Simulation summary

The initial uptake of tricarbonyl(1,3-cyclohexadiene)ruthenium after the inhibitor bis(dimethylamino)dimethylsilane (100 Pa; a full layer wherever it stays) on bare TiN(100) versus amorphous SiO2 with 4.1 OH per nm² (precursor at 10 Pa) was studied in transition-state theory on optB88-vdW//r2SCAN+rVV10 (no better than guessing on published processes) (remark: r2SCAN+rVV10 missed its lab check on sticking probabilities; first steps on ideal surfaces, not a film's selectivity; one patch of a glass that a learned potential made; the slab has a lower form; this approach missed its lab check on selectivity; uptake on SiO2 may be too high; uptake on TiN(100) is rough), where its log10 of the uptake rate on TiN(100) over that on SiO2 (150 °C) equals -5.7 and its log10 of the uptake rate on TiN(100) over that on SiO2 (250 °C) equals -5.1.